DFT results

1. NiRhCo2 (P3m1): PBEsol resistivity times mean free path, ρλ (mean over directions) 6.739 10⁻¹⁶ Ω m², resistivity times mean free path, ρλ (in the basal plane) 5.834 10⁻¹⁶ Ω m², resistivity times mean free path, ρλ (along c) 9.775 10⁻¹⁶ Ω m²